Formula & Symmetry & Case & Functional & Largest lasting moment of a d shell in the paramagnet [μB] & Largest instantaneous moment of a d shell [μB] & Mass enhancement of the quasiparticles \\
\hline
Mo$_5$V$_3$ & Cmmm & - & PBEsol+DMFT & 0.107 & 1.815 & 1.148 \\
Zr$_3$MnAl$_3$Si$_2$ & P-62m & - & PBEsol+DMFT & 0.483 & 2.013 & 1.169 \\
Ta$_2$NiAs & P2$_1$/m & - & PBEsol+DMFT & 0.050 & 1.029 & 1.093 \\
ScPd$_2$Ga$_4$ & R-3m & uniaxially strained by +1% along [11-20] & PBEsol+DMFT & 0.013 & 0.781 & 1.008 \\
Co$_5$PtCu & I4mm & - & PBEsol+DMFT & 1.160 & 1.708 & 2.718 \\
WIr$_2$Co & I4/mmm & - & PBEsol+DMFT & 0.648 & 1.570 & 1.602 \\
TaCo$_2$ & Fd-3m & - & PBEsol+DMFT & 0.248 & 1.478 & 1.370 \\
Cs$_2$NbVS$_4$ & P-6m2 & - & PBEsol+DMFT & 0.445 & 1.945 & 1.642 \\